{"compound": "Ti3Ge2", "space_group": "P4/mbm", "method": "DFT (r2SCAN)", "remark": "the magnetic order is undecided", "max. atomic moment [Bohr magnetons]": 0.37, "magnetic polarization J [T]": 0.00, "absolute spin polarisation at the Fermi level [%]": 0.00, "energy gain of the FM state over the most stable alternative spin configuration [meV per magnetic atom]": -3}
{"compound": "Cr3Sr5O12F", "space_group": "P6_3", "method": "r²SCAN+U", "remark": "the magnetic order is undecided", "max. atomic moment [Bohr magnetons]": 0.77, "magnetic polarization J [T]": 0.11, "energy gain of the FM state over the most stable alternative spin configuration [meV per magnetic atom]": 1}
{"compound": "Th2Fe2Ge2N", "space_group": "C2/m", "method": "DFT (r2SCAN)", "max. atomic moment [Bohr magnetons]": 2.60, "magnetic polarization J [T]": 0.49, "absolute spin polarisation at the Fermi level [%]": 51, "energy gain of the FM state over the most stable alternative spin configuration [meV per magnetic atom]": 6}
{"compound": "Mo2FeCsO8", "space_group": "P-3m1", "method": "r²SCAN+U", "remark": "the magnetic order is undecided", "max. atomic moment [Bohr magnetons]": 4.05, "magnetic polarization J [T]": 0.00, "energy gain of the FM state over the most stable alternative spin configuration [meV per magnetic atom]": 0.0}
{"compound": "Ga3CoSm2", "space_group": "Pmm2", "method": "r²SCAN+rVV10", "remark": "4f moments left out", "max. atomic moment [Bohr magnetons]": 1.58, "magnetic polarization J [T]": 0.00, "absolute spin polarisation at the Fermi level [%]": 0.00, "energy gain of the FM state over the most stable alternative spin configuration [meV per magnetic atom]": -7}
{"compound": "TaMn2B4", "space_group": "Immm", "method": "DFT (r2SCAN)", "max. atomic moment [Bohr magnetons]": 2.35, "magnetic polarization J [T]": 0.88, "absolute spin polarisation at the Fermi level [%]": 20, "energy gain of the FM state over the most stable alternative spin configuration [meV per magnetic atom]": 61}
{"compound": "Co2BeB2", "space_group": "P4/mbm", "method": "DFT (r2SCAN)", "max. atomic moment [Bohr magnetons]": 0.86, "magnetic polarization J [T]": 0.55, "absolute spin polarisation at the Fermi level [%]": 35, "energy gain of the FM state over the most stable alternative spin configuration [meV per magnetic atom]": 4}
{"compound": "Cu2Sc2O5", "space_group": "Pna21", "method": "r²SCAN+U", "max. atomic moment [Bohr magnetons]": 0.67, "magnetic polarization J [T]": 0.00, "energy gain of the FM state over the most stable alternative spin configuration [meV per magnetic atom]": -1}
{"compound": "CoCd15Cu32O64", "space_group": "P1", "method": "r²SCAN+U", "remark": "the magnetic order is undecided", "max. atomic moment [Bohr magnetons]": 2.68, "magnetic polarization J [T]": 0.03}
{"compound": "TiGdSbO6", "space_group": "P312", "method": "DFT (r2SCAN)", "remark": "the magnetic order is undecided", "max. atomic moment [Bohr magnetons]": 6.88, "magnetic polarization J [T]": 0.71, "energy gain of the FM state over the most stable alternative spin configuration [meV per magnetic atom]": 0.0}
{"compound": "AlFeMn2", "space_group": "Imm2", "method": "DFT (r2SCAN)", "max. atomic moment [Bohr magnetons]": 3.23, "magnetic polarization J [T]": 0.00, "absolute spin polarisation at the Fermi level [%]": 0.00, "energy gain of the FM state over the most stable alternative spin configuration [meV per magnetic atom]": -63}
{"compound": "monoclinic europium molybdate", "method": "DFT (r2SCAN)", "remark": "the magnetic order is undecided", "max. atomic moment [Bohr magnetons]": 5.96, "magnetic polarization J [T]": 0.59, "energy gain of the FM state over the most stable alternative spin configuration [meV per magnetic atom]": 1}
{"compound": "MnB2O4", "space_group": "P2_1/c", "method": "r²SCAN+U", "max. atomic moment [Bohr magnetons]": 4.22, "magnetic polarization J [T]": 0.00, "energy gain of the FM state over the most stable alternative spin configuration [meV per magnetic atom]": -8}
{"compound": "CrTm3O6", "space_group": "R-3", "method": "r²SCAN+U", "remark": "4f moments left out; the magnetic order is undecided", "max. atomic moment [Bohr magnetons]": 2.50, "magnetic polarization J [T]": 0.27, "energy gain of the FM state over the most stable alternative spin configuration [meV per magnetic atom]": 0.0}
{"compound": "pseudobrookite-type trititanium pentoxide", "method": "r²SCAN+U", "max. atomic moment [Bohr magnetons]": 0.69, "magnetic polarization J [T]": 0.00, "energy gain of the FM state over the most stable alternative spin configuration [meV per magnetic atom]": -3}
{"compound": "CrOBr", "space_group": "Pmmn", "method": "r²SCAN+rVV10", "remark": "the magnetic order is undecided", "max. atomic moment [Bohr magnetons]": 2.44, "magnetic polarization J [T]": 0.67, "energy gain of the FM state over the most stable alternative spin configuration [meV per magnetic atom]": 0.0}